At the PBEsol level, Pb5Zn2Se2Te5 (space group R3m, no. 160) shows an energy of formation of -0.33 eV per atom.
At the BEEF-vdW level, Ag3TlZrS4 (space group P-43m, no. 215) (on the lattice of Ag3TlTiS4) shows a hole mass (harmonic mean over directions) of 0.859 m_e, an elastic constant C11 of 58.06 GPa, an elastic constant C12 of 26.85 GPa and an elastic constant C44 of -1.38 GPa.
At the PBEsol level, HgZn2Te3 (space group Imm2, no. 44) shows a mean electron mass of 0.04 electron masses.
According to PBEsol, Ti5WCo4 (space group P4/mmm, no. 123) (at 4 GPa) has an elastic constant C33 of 331.5 GPa, an elastic constant C44 of 62.75 GPa, a Poisson's ratio (Hill average) of 0.376, a longitudinal speed of sound in a polycrystal of 5.844 km/s, a transverse speed of sound in a polycrystal of 2.605 km/s and an elastic Debye temperature of 372.3 K.
At the r²SCAN+rVV10 level, Ni2AuCuIn8 (space group P422) shows an energy of formation of -0.14 eV per atom.
At the PET-OMAD-S (machine-learned potential) level, In2B4AsPSb4 (space group Cm, no. 8) shows a volume of 20.3 Å³ per atom.
According to rVV10, C11H7AuIN (space group P-1, no. 2) (at 4 GPa) (remark: doubtful: the cell isn't fully relaxed) has a lowest optical phonon at the zone centre (negative if imaginary) of 29.58 cm⁻¹.
According to LDA, cubic titanium(II) hydride (+2% uniaxial strain along [110]) has a lowest optical phonon at the zone centre (negative if imaginary) of 1158 cm⁻¹.
According to rMS-RPBEl, Bi2MoO6 (space group I-42m, no. 121) has a mean electron mass of 0.73 electron masses.
At the r²SCAN level, Ga2TeS (space group P4/mmm) shows a volume of 21.8 Å³ per atom.
According to HSE06+D3, ZnBi2S4 (space group P-3m1, no. 164) has a calculated band gap of 0.87 eV.
At the PBEsol+D3 level, PbSr4O5 (space group C2/m, no. 12) (remark: doubtful) shows a hole mass (harmonic mean over directions) of 3.590 m_e.
At the PET-OMAD-S (machine-learned potential) level, InGa4Al2Sb7 (space group R3m, no. 160) (-3% biaxial strain in the (0001) plane) shows an energy relative to the unstrained cell of 17.48 meV/atom and a mean in-plane stress, positive in tension of -3.293 GPa.
At the rSCAN level, In3AlP2As2 (space group P1) (on the lattice of In3AlP2Sb2) shows a calculated smallest direct gap of 0.399 eV.
At the rSCAN level, ordered In0.5Ga1.5NAs (space group Cm, no. 8) (at 3 GPa) shows a density of states within about 0.2 eV of the Fermi level of 0.062 states/eV per atom.
According to HSE06, Sr4Rh3P (space group Pmm2, no. 25) (remark: without LO-TO splitting) has a top optical phonon of 330 cm⁻¹.
At the r²SCAN level, Li6TiFe5O12 (space group C2) shows a largest spin moment on one atom of 4.090 μB.
At the WC level, TiCoPtAl (space group F-43m) shows an energy of formation of -0.76 eV per atom.
According to PBEsol, Au8Sn3 (space group C2/m, no. 12) has a density of 15.34 g/cm³, a mean distance to the nearest neighbour of 2.818 Å, a lattice constant a of 9.159 Å, a lattice constant b of 3.726 Å, a lattice constant c of 12.30 Å and a β of the conventional cell of 95.02 °.
According to r²SCAN, ordered InP0.4As0.4Sb0.2 (space group C2, no. 5) has a mean distance from the In site to its 4 nearest neighbours of 2.650 Å.
At the PBEsol level, Rb2PbSe2O8 (space group R-3m, no. 166) shows a hole mass (harmonic mean over directions) of 2.766 m_e, a shear modulus (Hill average) of 17.41 GPa, a Young's modulus (Hill average) of 45.52 GPa, an elastic constant C11 of 62.39 GPa and an elastic constant C12 of 32.94 GPa.
According to LDA, Mg6S4SeTe (space group Cm, no. 8) (remark: doubtful: it includes the strain energy of another functional's geometry) has an energy of formation of -1.35 eV per atom.
When MgSe (rock salt, Fm-3m) is measured, the refractive index is 2.44 (at 589 nm). At the HSE06+BSE level, MgSe (space group P63/mmc) shows a refractive index at 589 nm with excitons of 2.529.
According to HSE06, ordered Co3Al0.5Ga0.5Si2 (space group P6/mmm, no. 191) has a calculated band gap of 0.00 eV.